First-principles data

Q: What does DFT (r2SCAN) give for AgNa2PO4 in I-42m, No. 121?
A: The lowest zone-center optical phonon frequency (negative if imaginary) is 62.86 cm^-1, the one-third of the trace of the high-frequency dielectric tensor is 2.750, the isotropically averaged refractive index n(λ → ∞) is 1.658 and the extraordinary minus ordinary refractive index is -0.114.

Q: What does DFT (PBEsol) give for PbZnCdO4 in Imma, No. 74?
A: The lowest zone-center optical phonon frequency (negative if imaginary) is 44.27 cm^-1.